Al5 Co1 [P4/mmm, tetragonal] / PBEsol / density of electronic states g(E) within roughly 0.2 eV on either side of the Fermi level 0.425 states/eV per atom
ordered Nb$_{0.5}$Ta$_{0.5}$C [P4/mmm, tetragonal] / r²SCAN / density of electronic states g(E) within roughly 0.2 eV on either side of the Fermi level 0.331 states/eV per atom / mean carrier speed at the Fermi energy 8.878 10⁵ m/s
TiPtSe4 [P2/m] / optB88-vdW (remark: doubtful) / density of electronic states g(E) within roughly 0.2 eV on either side of the Fermi level 0.251 states/eV per atom
CrH$_{2}$ (chromium dihydride) [Fm-3m, cubic] / PBEsol (remark: not the ground state) / density of electronic states g(E) within roughly 0.2 eV on either side of the Fermi level 0.609 states/eV per atom / mean carrier speed at the Fermi energy 3.228 10⁵ m/s / spin polarization around the Fermi energy 12.08 % / maximum local spin moment 0.722 μ_B
Co1 Ge2 Pd1 Pt2 Si2 [I4mm, tetragonal], +1.5% biaxial strain in the (001) plane, other dimensions held / revPBE / density of electronic states g(E) within roughly 0.2 eV on either side of the Fermi level 0.239 states/eV per atom / E$_{strain}$ 6.093 meV/atom / mean in-plane stress (negative in compression) 4.246 GPa
Si2 Ta1 Ti1 [Cmmm, orthorhombic], on the lattice of HfTiSi2 / PBEsol (remark: doubtful) / density of electronic states g(E) within roughly 0.2 eV on either side of the Fermi level 0.582 states/eV per atom
Mg2Sb [Fm-3m] / LDA / density of electronic states g(E) within roughly 0.2 eV on either side of the Fermi level 0.645 states/eV per atom / mean carrier speed at the Fermi energy 6.995 10⁵ m/s
Nb2Zr3N5 [R-3m] / optB86b-vdW / density of electronic states g(E) within roughly 0.2 eV on either side of the Fermi level 0.388 states/eV per atom
N5 Nb1 Ti4 [I4/m, tetragonal], +3% biaxial strain in the (001) plane / vdW-DF-cx / density of electronic states g(E) within roughly 0.2 eV on either side of the Fermi level 0.409 states/eV per atom
Hf1 N4 Nb1 Ta2 [P2/m, monoclinic] / LDA / density of electronic states g(E) within roughly 0.2 eV on either side of the Fermi level 0.382 states/eV per atom
C2 Pb1 Si2 Sn1 [Imm2, orthorhombic] / PBEsol / density of electronic states g(E) within roughly 0.2 eV on either side of the Fermi level 0.258 states/eV per atom
NiS (nickel(II) sulfide) [P4/nmm, tetragonal], at 2 GPa / LDA / density of electronic states g(E) within roughly 0.2 eV on either side of the Fermi level 1.051 states/eV per atom / mean carrier speed at the Fermi energy 3.403 10⁵ m/s